formula  space group  method  remark  result
K3CeCl6  R-3, No. 148  r²SCAN+U shifted to the HSE06 gap  -  absorption threshold for vertical transitions at α = 1 μm⁻¹ 6.38 eV; calculated absorption onset relative to the band gap 1.50 eV; absorption threshold for vertical transitions at α = 10 μm⁻¹ 7.27 eV; direct-transition absorption coefficient α(589 nm) 0.00 per μm; ideal solar cell efficiency for a 0.5 μm thick absorber with direct absorption only 0.0 %
Tl2CaF4  I4/mmm  DFT (r2SCAN)  -  closest Ca–F contact distance 2.21 Å; closest Tl–F contact distance 2.56 Å
Pd6AuZn  C2/m, No. 12  DFT (r2SCAN)  -  average QTAIM atomic volume of Pd 15.3 Å^3; average QTAIM atomic volume of Au 17.2 Å^3; average QTAIM atomic volume of Zn 11.2 Å^3
LaTiTaGe2  I-4m2, No. 119  DFT (r2SCAN)  -  tantalum 5d occupation number per atom 4.1; E_F-referenced center of mass of the occupied Ta 5d partial DOS -1.65 eV; germanium 4s occupation number per atom 1.3; E_F-referenced center of mass of the occupied Ge 4s partial DOS -8.76 eV; germanium 4p occupation number per atom 3.1; E_F-referenced center of mass of the occupied Ge 4p partial DOS -2.64 eV
Zr4SnN3  P63/mmc, No. 194  DFT (r2SCAN)  -  Im ε_inter at ħω = 0.5 eV 52; Im ε_inter at ħω = 0.75 eV 41; Im ε_inter at ħω = 1 eV 45; Im ε_inter at ħω = 1.25 eV 38; Im ε_inter at ħω = 1.5 eV 31; Im ε_inter at ħω = 2 eV 26
Sr2Cu4SnSb3  P-4m2  DFT (r2SCAN)  -  L* (CIELAB colour) 68; a* value -2; CIE 1976 b* coordinate -8; CIE 1976 a,b chroma 9
NaIn2PaTe4  P2/m, No. 10  r²SCAN+rVV10  -  D(E_F) with spin-orbit interaction 0.51 per eV per atom
MgZr3O  Cmcm, No. 63  DFT (r2SCAN)  metallic, and in good metals electrons carry most of the heat  bulk-to-shear modulus ratio 1.61; compressional wave velocity 5.95 km/s; transverse acoustic velocity 3.47 km/s; average elastic wave velocity v_m 3.85 km/s; θ_D 433 K; minimal lattice thermal conductivity (k_min) 1.0 W/m·K
SnBi3  Pmm2, No. 25  r²SCAN+rVV10  -  volume 33 Å^3/atom
CaLaCuZn  F-43m, No. 216  DFT (r2SCAN)  metallic, and in good metals electrons carry most of the heat  bulk-to-shear modulus ratio 1.95; compressional wave velocity 3.92 km/s; transverse acoustic velocity 2.16 km/s; average elastic wave velocity v_m 2.41 km/s; θ_D 248 K; minimal lattice thermal conductivity (k_min) 0.55 W/m·K
Ca3PbTe4  Cmmm, No. 65  r²SCAN+rVV10  -  energy separation between the two highest valence bands 0.03 eV
La2MgPt4Si3  P-4m2, No. 115  DFT (r2SCAN)  -  ΔH_f -1.1 eV atom⁻¹